crystal	space group	system	method	result
B2 TiRu	Pm-3m	(110) surface, 8.6 Å film	r2SCAN	mean distance to the nearest neighbour 2.595 Å; distance between the film's outermost nuclei 6.500 Å; shortest distance between two atoms 2.533 Å
monoclinic Zr3NbBi	C2/m, #12	(001) facet, slab thickness = 11.0 Å	r2SCAN	mean distance to the nearest neighbour 2.993 Å; distance between the film's outermost nuclei 9.268 Å; shortest distance between two atoms 2.910 Å
monoclinic PtSbAs	P21/c, #14	(001) facet, slab thickness = 9.4 Å	r2SCAN	mean distance to the nearest neighbour 2.500 Å; distance between the film's outermost nuclei 7.512 Å; shortest distance between two atoms 2.414 Å
rhombohedral Ta3Mo4	R-3m, #166	(10-11) facet, slab thickness = 11.4 Å	r2SCAN	mean distance to the nearest neighbour 2.648 Å; distance between the film's outermost nuclei 10.44 Å; shortest distance between two atoms 2.511 Å
monoclinic Ba2Sr8Mg	C2/m, #12	(100) facet, slab thickness = 8.3 Å	r2SCAN	mean distance to the nearest neighbour 3.864 Å; distance between the film's outermost nuclei 7.668 Å; shortest distance between two atoms 3.718 Å
tetragonal Y3PSb2	I4/mmm, #139	(100) facet, slab thickness = 8.4 Å	r2SCAN	mean distance to the nearest neighbour 2.877 Å; distance between the film's outermost nuclei 7.035 Å; shortest distance between two atoms 2.752 Å
orthorhombic BaLaNO	Pca21, #29	(010) facet, slab thickness = 8.6 Å	HSE06	mean distance to the nearest neighbour 2.385 Å; distance between the film's outermost nuclei 6.274 Å; shortest distance between two atoms 2.324 Å
TlSe-type In0.5Ga0.5Te	-	(100) facet, slab thickness = 12.4 Å	r2SCAN	mean distance to the nearest neighbour 2.832 Å; distance between the film's outermost nuclei 11.31 Å; shortest distance between two atoms 2.618 Å
trigonal YSiTe3	P-31m, #162	two-dimensional (2D) nanosheet, number of layers: 3	HSE06+D3	mean distance to the nearest neighbour 2.587 Å; height between the outermost atoms 18.71 Å; mean spacing of the layers 7.423 Å
monoclinic Hg3SSe2	Cc, #9	(010) facet, slab thickness = 12.8 Å	r2SCAN	mean distance to the nearest neighbour 2.545 Å; distance between the film's outermost nuclei 11.24 Å; shortest distance between two atoms 2.479 Å
orthorhombic Sr2PdAuIn4	Amm2, #38	(010) facet, slab thickness = 9.1 Å	r2SCAN	mean distance to the nearest neighbour 2.902 Å; distance between the film's outermost nuclei 6.999 Å; shortest distance between two atoms 2.729 Å
trigonal La4Au2Ag3	P-3m1, #164	(11-20) facet, slab thickness = 10.2 Å	r2SCAN	mean distance to the nearest neighbour 3.037 Å; distance between the film's outermost nuclei 8.271 Å; shortest distance between two atoms 2.887 Å
TaTiSi2	R-3m	(11-20) surface, 5.4 Å film	r2SCAN	mean distance to the nearest neighbour 2.493 Å; distance between the film's outermost nuclei 3.986 Å; shortest distance between two atoms 2.399 Å
monoclinic Sr2MgPt2Sn3	Cm, #8	(010) facet, slab thickness = 11.1 Å	r2SCAN	mean distance to the nearest neighbour 2.807 Å; distance between the film's outermost nuclei 9.354 Å; shortest distance between two atoms 2.632 Å
trigonal Pd2TeSe6	P-31m, #162	(0001) facet, slab thickness = 4.8 Å	PBEsol	mean distance to the nearest neighbour 2.556 Å; distance between the film's outermost nuclei 2.714 Å; shortest distance between two atoms 2.524 Å
trigonal Zr3VIn2C2	P3m1, #156	(11-20) facet, slab thickness = 8.1 Å	r2SCAN	mean distance to the nearest neighbour 2.321 Å; distance between the film's outermost nuclei 6.757 Å; shortest distance between two atoms 1.934 Å
YB2C	Pbam	(010) surface, 6.8 Å film	r2SCAN	mean distance to the nearest neighbour 1.773 Å; distance between the film's outermost nuclei 5.943 Å; shortest distance between two atoms 1.447 Å
tetragonal Cd4SnSe5	I4/mmm, #139	(110) facet, slab thickness = 11.4 Å	r2SCAN	mean distance to the nearest neighbour 2.772 Å; distance between the film's outermost nuclei 8.961 Å; shortest distance between two atoms 2.749 Å
hexagonal Zr3Ir2AuAl3	P-62m, #189	(10-10) facet, slab thickness = 18.9 Å	r2SCAN	mean distance to the nearest neighbour 2.668 Å; distance between the film's outermost nuclei 17.39 Å; shortest distance between two atoms 2.566 Å
orthorhombic NbNiAs	Pnma, #62	(001) facet, slab thickness = 14.4 Å	r2SCAN	mean distance to the nearest neighbour 2.444 Å; distance between the film's outermost nuclei 13.09 Å; shortest distance between two atoms 2.305 Å
tetragonal PdAu2In	I-4m2, #119	(100) facet, slab thickness = 8.2 Å	r2SCAN	mean distance to the nearest neighbour 2.830 Å; distance between the film's outermost nuclei 6.448 Å; shortest distance between two atoms 2.783 Å
Sc3PdO	-	thin film exposing the (100) face, ~9 Å thick, indexed on the ordered crystal's axes, outermost Sc replaced by In	PBEsol	mean distance to the nearest neighbour 2.314 Å; height between the outermost atoms 8.461 Å; distance from a replaced site to the nearest atom of the rest of the film 2.702 Å
ZrTi2GeO8	Cmm2	(100) surface, 9.7 Å film	HSE06	mean distance to the nearest neighbour 1.859 Å; distance between the film's outermost nuclei 8.962 Å; shortest distance between two atoms 1.768 Å
orthorhombic Ni5Al3	Pbam, #55	(100) facet, slab thickness = 12.4 Å	r2SCAN	mean distance to the nearest neighbour 2.388 Å; distance between the film's outermost nuclei 11.45 Å; shortest distance between two atoms 2.340 Å
In2Se	P-3m1	(0001) surface, 11.1 Å film	r2SCAN	mean distance to the nearest neighbour 2.951 Å; distance between the film's outermost nuclei 9.019 Å; shortest distance between two atoms 2.929 Å
tetragonal VPd3Cu2	P4/mmm, #123	(110) facet, slab thickness = 11.6 Å	r2SCAN	mean distance to the nearest neighbour 2.566 Å; distance between the film's outermost nuclei 9.969 Å; shortest distance between two atoms 2.468 Å
tetragonal CaAlSi	I41md, #109	(100) facet, slab thickness = 12.6 Å	r2SCAN	mean distance to the nearest neighbour 2.666 Å; distance between the film's outermost nuclei 11.16 Å; shortest distance between two atoms 2.397 Å
HoVO4	I41/a	(001) surface, 5.5 Å film	PBEsol	mean distance to the nearest neighbour 1.796 Å; distance between the film's outermost nuclei 4.548 Å; shortest distance between two atoms 1.682 Å
TiIn	-	thin film exposing the (001) face, approximately 10 Å in thickness, {10-10}-oriented in the parent hexagonal frame, gold in place of the outermost indium	PBEsol	mean distance to the nearest neighbour 2.778 Å; height between the outermost atoms 7.837 Å; distance from a replaced site to the nearest atom of the rest of the film 2.657 Å
tetragonal HfGe2BiO8	I-4m2, #119	(100) facet, slab thickness = 3.4 Å	r2SCAN	mean distance to the nearest neighbour 1.819 Å; distance between the film's outermost nuclei 2.616 Å; shortest distance between two atoms 1.752 Å
C54 TiGe2	-	(001) facet, slab thickness = 4.4 Å	PBEsol	mean distance to the nearest neighbour 2.582 Å; distance between the film's outermost nuclei 2.359 Å; shortest distance between two atoms 2.579 Å
hexagonal Ti4Co3	P63/m, #176	(0001) facet, slab thickness = 4.2 Å	r2SCAN	mean distance to the nearest neighbour 2.257 Å; distance between the film's outermost nuclei 3.001 Å; shortest distance between two atoms 2.218 Å